First-principles data

Compound  Space group  System  Method  Remark  Result  measured
Ni₃SnN  Pm-3m  -1.5% biaxial strain in the (111) plane  HISS  doubtful: the k-mesh, or the interpolation on it, may be too coarse; without LO-TO splitting  highest zone-center phonon 579 cm⁻¹  -
GaAlN₂  P4/nmm  -  HSE06  -  calculated band gap 3.39 eV  -
Mg3ZnO4  Cmmm  at 8 GPa  r2SCAN  -  volume 9.0 Å³ per atom  -
B4 magnesium selenide  -  +1.5% biaxial strain in the (11-20) plane, other dimensions held  M06-2X  -  calculated band gap 5.63 eV  unstrained MgSe (zinc blende, F-43m): band gap 4.05 eV (300 K)
Ruddlesden-Popper Ba₂ZrO₄  -  +1% uniaxial strain along [100]  LMBJ  -  calculated smallest direct gap 4.237 eV  -
Rb₂LiAlCl₆  Fm-3m  -  PBEsol  -  lowest optical phonon at the zone centre (negative if imaginary) 36.37 cm⁻¹; mean electronic relative permittivity 3.001; long-wavelength refractive index (mean over directions) 1.732; birefringence (extraordinary less ordinary index) 0.000  -
Na₂PbOTe  P4/mmm  on the lattice of Na2CdOTe  r2SCAN  doubtful  extinction coefficient at 193 nm 1.693  -
Mg3NSb  Pm-3m  -  r2SCAN  -  lattice constant a 4.340 Å; density 4.238 g/cm³; mean distance to the nearest neighbour 2.350 Å; shortest distance from N to its first shell of neighbours 2.170 Å; longest distance from N to its first shell of neighbours 2.170 Å  -
Tl₂Li₃I₅  C2/m  -  HSE06  -  formation energy -1.16 eV per atom  -
Nb₂Si₃C₅  P3m1  -  PBEsol  -  bulk modulus 204 GPa  -
K₂Li₂TiSe₄  C2/m  -  r²SCAN+D3(BJ)-ATM  -  calculated band gap 0.44 eV  -
VCu3  Pm-3m  -  PBEsol  without LO-TO splitting  highest zone-center phonon 260 cm⁻¹  -
TiRh₂Al₃  Pm  -  r²SCAN+SOC  -  density of states within about 0.2 eV of the Fermi level 0.464 states/eV per atom  -
zircon-type yttrium orthovanadate  -  -  HSE06+BSE  -  binding energy of the lowest direct exciton 1.082 eV; energy of the lowest bright exciton 3.915 eV; refractive index at 589 nm with excitons 2.119  refractive index 2.1 (tetragonal, single crystal, average index)
Sc2SbAsO6  R3m  -  PBEsol  -  bulk modulus 88 GPa  -
MgMnC2O6  R-3  -  HSE06  -  lattice constant a 4.705 Å; lattice constant c 15.41 Å; density 3.361 g/cm³; mean distance to the nearest neighbour 1.455 Å; shortest distance from Mn to its first shell of neighbours 2.212 Å; longest distance from Mn to its first shell of neighbours 2.212 Å  -